{"formula": "P4₁2₁2 Ti₅Si₄ (001) deposited on Pm-3m BaSnO₃ (100)", "xc": "r2SCAN+rVV10", "remark": "this method failed a lab check: work of separation", "work of interfacial separation [J m⁻²]": 3.10}
{"formula": "Sr₂Ti₂Sb₂OF₂", "sg": "No. 139", "xc": "r²SCAN", "formation energy [eV atom⁻¹]": -2.48}
{"formula": "C2/c BeP2(11-1) on Fd-3m C(100)", "xc": "r2SCAN+rVV10", "shortest interatomic distance across the interface [Å]": 1.74}
{"formula": "R-3m Bi₂Se₃ (0001) deposited on F-43m ZnSe (111)A", "xc": "r2SCAN+rVV10", "work of interfacial separation [J m⁻²]": 0.373, "shortest interatomic distance across the interface [Å]": 2.87, "interface dipole (ID) [eV]": -0.473}
{"formula": "CaPbF₄", "sg": "No. 123", "xc": "r²SCAN", "V/N [Å^3/atom]": 15.3}
{"formula": "Fe/ZrO₂ stack", "xc": "r²SCAN", "remark": "a learned potential made the glass", "work function of the metal surface exposed by separating the interface [eV]": 4.01, "unrelaxed work of adhesion [J m⁻²]": 2.12}
{"formula": "InP/MgS heterostructure grown on In₀.₃₁₂₅Ga₀.₆₈₇₅As(110)", "xc": "HSE06 + spin-orbit coupling", "valence band offset ΔEv (positive if lower in the second layer) [eV]": 2.07, "calculated bandgap of the first layer [eV]": 1.43, "calculated bandgap of the second layer [eV]": 4.22}
{"formula": "P6₃mc AlN (11-20) deposited on P6₃/mmc BaNiO₃ (10-10)", "xc": "r2SCAN+rVV10", "work of interfacial separation [J m⁻²]": 1.01, "shortest interatomic distance across the interface [Å]": 1.95, "interface dipole (ID) [eV]": 2.66}
{"formula": "I41/amd ScVO4(110) on P63mc ZnO(11-20)", "xc": "r2SCAN+rVV10 with HSE06 band edges", "valence band offset ΔEv (positive if lower in the substrate) [eV]": -1.55, "conduction band offset ΔEc (positive if lower in the substrate) [eV]": 0.0675}
{"formula": "Pm-3m NiAl (110)/P6₃/mmc CaIn₂P₂ (10-10) interface", "xc": "r2SCAN+rVV10 with HSE06 band edges", "remark": "this method failed a lab check: a barrier's change between two metals on one substrate", "electron injection barrier [eV]": 1.51, "hole injection barrier [eV]": -0.373}
{"formula": "1L-MoS₂/Re (0001)", "xc": "r2SCAN+rVV10 with HSE06 band edges", "remark": "this method failed a lab check: a barrier's change between two contacts, against spectra", "electron injection barrier [eV]": 0.580, "hole injection barrier [eV]": 1.50}
{"formula": "Y₃Si₅/ZnTe (110) contact", "xc": "r²SCAN", "interfacial energy σ [J m⁻²]": -0.442}